First-principles data

- cubic titanium carbide (Ti2C) in Fd-3m, No. 227: r2SCAN+SOC volume 13.3 Å³/atom
- orthorhombic ordered Cs0.2K0.8Cl in Immm, No. 71: DFT-r2SCAN volume 33.7 Å³/atom
- monoclinic barium lead sulfide (BaPbS2) in Pm, No. 6: PBEsol+D3 theoretical band gap 1.10 eV
- hexagonal strontium nickel copper antimonide (Sr2NiCuSb2) in P-6m2, No. 187, under biaxial strain of -1.2% in the (0001) plane: MACE-MPA-0 (machine-learned potential) volume 25.6 Å³/atom
- tetragonal Sr-La-Hg compound SrLa2Hg3 in P4/mmm, No. 123: DFT-PBEsol elastic constant C33 69.16 GPa, elastic constant C44 24.83 GPa, Poisson's ratio (Hill average) 0.316, longitudinal speed of sound in a polycrystal 2.811 km/s, transverse speed of sound in a polycrystal 1.459 km/s, elastic Debye temperature 158.2 K
- Sc2PBi in P63/mmc, +0.5% biaxial strain in the (11-20) plane: PET-OMAD-S (machine-learned potential) volume 21.8 Å³/atom
- monoclinic tin zirconium fluoride (Sn2ZrF8) in C2/m, No. 12: rVV10 (remark: without LO-TO splitting) top optical phonon 566 cm-1
- orthorhombic Mo-Rh compound Mo3Rh in Immm, No. 71: DFT-PBEsol Poisson's ratio (Hill average) 0.374, longitudinal speed of sound in a polycrystal 5.894 km/s, transverse speed of sound in a polycrystal 2.645 km/s, elastic Debye temperature 360.5 K